DFT results

crystal  case  method  remark  result
amorphous gallium zinc oxide with an atomic Ga:Zn ratio of 1:5  Zn atom (with a share of the trapped electrons; neighbours O at 1.92, 1.97 and 2.11 Å; nearest metal Zn at 2.38 Å; 1.75 Å from the defect) at an O vacancy (charge 0; the missing O was bonded to 4 Zn; nearest metals Zn at 1.6 Å, Zn at 1.7 Å, Zn at 1.9 Å, Zn at 2.4 Å and Zn at 3.1 Å)  r2SCAN meta-GGA  such values missed their lab check; a learned potential made the glass  ⁶⁷Zn quadrupolar coupling constant C_Q 20.1 MHz; quadrupole asymmetry parameter η 0.22
amorphous phase of In-Ga-Zn-O with 2:3:1 cation stoichiometry  Zn atom (bonded to 5 O; 2.94 Å from the defect) at an O vacancy holding one H (charge +1; as H on metal; the missing O was bonded to 2 In and 2 Ga; nearest metals In at 2.1 Å, Ga at 2.2 Å, Ga at 2.4 Å, In at 2.5 Å and Zn at 2.9 Å)  LAK on r2SCAN geometries  such values missed their lab check; a learned potential made the glass; the sign means little, as η is near 1  ⁶⁷Zn quadrupolar coupling constant C_Q 10.3 MHz
amorphous indium zinc oxide with an atomic In:Zn ratio of 1:5  Zn atom (bonded to 4 O; 2.39 Å from the defect) at interstitial H (charge +1; as a hydroxyl; nearest metals Zn at 2.4 Å, Zn at 2.5 Å, Zn at 2.5 Å, Zn at 2.6 Å and In at 2.7 Å)  LAK on r2SCAN geometries  such values missed their lab check; a learned potential made the glass; the sign means little, as η is near 1  ⁶⁷Zn quadrupolar coupling constant C_Q 19.0 MHz
amorphous indium zinc oxide with an atomic In:Zn ratio of 1:2  Zn atom (bonded to 5 O at 1.97 to 2.20 Å), defect-free, melt-quenched sample 6  HSE06 on r2SCAN geometries  such values missed their lab check; a learned potential made the glass  ⁶⁷Zn quadrupolar coupling constant C_Q 11.7 MHz
amorphous indium zinc oxide with an atomic In:Zn ratio of 1:1  Zn atom (bonded to 4 O; 3.09 Å from the defect) at an O vacancy holding one H (charge -1; as H on metal; the missing O was bonded to 1 In and 2 Zn; nearest metals Zn at 1.7 Å, In at 1.9 Å, Zn at 2.0 Å, Zn at 3.1 Å and Zn at 3.4 Å)  LAK on r2SCAN geometries  such values missed their lab check; a learned potential made the glass; it may ionize in a larger cell; metals trap two of the electrons, and in HSE06 such forms are almost never as stable as charge +1  ⁶⁷Zn quadrupolar coupling constant C_Q -29.9 MHz
amorphous phase of In-Ga-Zn-O with 1:2:1 cation stoichiometry  Zn atom (bonded to 4 O; 2.10 Å from the defect) at an O vacancy with one H 3.3 Å away (charge -1; as H on metal; the missing O was bonded to 2 Ga and 1 Zn; the metals nearest to the vacant site are In at 1.5 Å, Ga at 1.8 Å, Zn at 2.1 Å, In at 3.2 Å and Ga at 3.3 Å)  r2SCAN meta-GGA  such values missed their lab check; a learned potential made the glass; metals trap two of the electrons, and in HSE06 such forms are almost never as stable as charge +1  ⁶⁷Zn quadrupolar coupling constant C_Q -34.1 MHz; quadrupole asymmetry parameter η 0.06
amorphous gallium zinc oxide with an atomic Ga:Zn ratio of 2:1  Zn atom (bonded to 4 O; 3.37 Å from the defect) at an O vacancy holding one H (charge +1; as H on metal; the missing O was bonded to 2 Ga and 2 Zn; nearest metals Zn at 1.9 Å, Ga at 1.9 Å, Zn at 2.4 Å, Ga at 2.4 Å and Zn at 3.4 Å)  LAK on r2SCAN geometries  such values missed their lab check; a learned potential made the glass  ⁶⁷Zn quadrupolar coupling constant C_Q 17.2 MHz
amorphous In-Ga-Zn oxide (In:Ga:Zn = 2:1:3)  Zn atom (bonded to 4 O; 3.89 Å from the defect) at an O vacancy (charge +2; the missing O was bonded to 2 Ga and 2 Zn; nearest metals Ga at 2.1 Å, Zn at 2.2 Å, Zn at 2.4 Å, Ga at 2.4 Å and Zn at 3.2 Å)  r2SCAN meta-GGA  such values missed their lab check; a learned potential made the glass  ⁶⁷Zn quadrupolar coupling constant C_Q 20.6 MHz; quadrupole asymmetry parameter η 0.37
amorphous phase of In-Ga-Zn-O with 3:1:1 cation stoichiometry  Zn atom (bonded to 4 O at 1.90 to 2.29 Å), defect-free, melt-quenched sample 7  r2SCAN meta-GGA  such values missed their lab check; a learned potential made the glass  ⁶⁷Zn quadrupolar coupling constant C_Q 37.8 MHz; quadrupole asymmetry parameter η 0.25
amorphous phase of In-Ga-Zn-O with 3:2:1 cation stoichiometry  Zn atom (bonded to 4 O; 2.88 Å from the defect) at an O vacancy holding one H (charge -1; as H on metal; the missing O was bonded to 2 In, 1 Ga and 1 Zn; nearest metals Ga at 1.6 Å, In at 2.1 Å, In at 2.2 Å, Zn at 2.9 Å and Zn at 3.0 Å)  HSE06 on r2SCAN geometries  such values missed their lab check; a learned potential made the glass; it may ionize in a larger cell; metals trap two of the electrons, and in HSE06 such forms are almost never as stable as charge +1  ⁶⁷Zn quadrupolar coupling constant C_Q -15.9 MHz
amorphous phase of In-Ga-Zn-O with 1:1:4 cation stoichiometry  Zn atom (bonded to 4 O at 1.90 to 2.15 Å), defect-free, melt-quenched sample 6  r2SCAN meta-GGA  such values missed their lab check; a learned potential made the glass  ⁶⁷Zn quadrupolar coupling constant C_Q -30.1 MHz; quadrupole asymmetry parameter η 0.76
amorphous phase of In-Ga-Zn-O with 1:1:2 cation stoichiometry  Zn atom (bonded to 4 O; 2.86 Å from the defect) at interstitial H (charge -1; as a hydroxyl; nearest metals Zn at 2.4 Å, In at 2.6 Å, In at 2.7 Å, Ga at 2.9 Å and Zn at 2.9 Å)  HSE06 on r2SCAN geometries  such values missed their lab check; a learned potential made the glass; it may ionize in a larger cell; metals trap two of the electrons, and in HSE06 such forms are almost never as stable as charge +1; includes a lasting rearrangement of the glass  ⁶⁷Zn quadrupolar coupling constant C_Q 23.5 MHz
amorphous gallium zinc oxide with an atomic Ga:Zn ratio of 1:2  Zn atom (bonded to 5 O at 1.98 to 2.26 Å), defect-free, melt-quenched sample 4  HSE06 on r2SCAN geometries  such values missed their lab check; a learned potential made the glass  ⁶⁷Zn quadrupolar coupling constant C_Q 10.5 MHz
amorphous gallium zinc oxide with an atomic Ga:Zn ratio of 5:1  Zn atom (bonded to 4 O at 1.86 to 2.35 Å), defect-free, melt-quenched sample 7  r2SCAN meta-GGA  such values missed their lab check; a learned potential made the glass  ⁶⁷Zn quadrupolar coupling constant C_Q 44.7 MHz; quadrupole asymmetry parameter η 0.77
amorphous phase of In-Ga-Zn-O with 1:3:6 cation stoichiometry  Zn atom (bonded to 4 O; 3.60 Å from the defect) at an O vacancy holding two H (charge 0; as two H on metals; the missing O was bonded to 4 Zn; nearest metals Zn at 1.8 Å, Zn at 2.1 Å, Zn at 2.4 Å, Zn at 2.8 Å and Ga at 3.4 Å)  LAK on r2SCAN geometries  such values missed their lab check; a learned potential made the glass  ⁶⁷Zn quadrupolar coupling constant C_Q 26.3 MHz
amorphous indium zinc oxide with an atomic In:Zn ratio of 1:3  Zn atom (neighbours O at 1.91, 1.99 and 2.07 Å; H at 1.62 Å; nearest metal Zn at 2.74 Å; 1.62 Å from the defect) at interstitial H (charge -1; as H on metal; nearest metals Zn at 1.6 Å, Zn at 1.7 Å, Zn at 2.0 Å, Zn at 2.6 Å and Zn at 3.4 Å)  r2SCAN meta-GGA  such values missed their lab check; a learned potential made the glass; usually not the lowest form at this charge; the sign means little, as η is near 1  ⁶⁷Zn quadrupolar coupling constant C_Q -19.2 MHz; quadrupole asymmetry parameter η 0.97